DFT results

Na₂SrCaF₈ (sodium strontium calcium fluoride) [Imm2] / r2SCAN / atomic volume 14 Å³ per atom
Sr₂CoF₆ (strontium cobalt fluoride) [P2₁/c] / r2SCAN+U / atomic volume 15 Å³ per atom
HoNiSn [Pnma] / r2SCAN / atomic volume 20 Å³ per atom
intermetallic ScNi₂In₂ [P3̄m1] / r2SCAN / atomic volume 18 Å³ per atom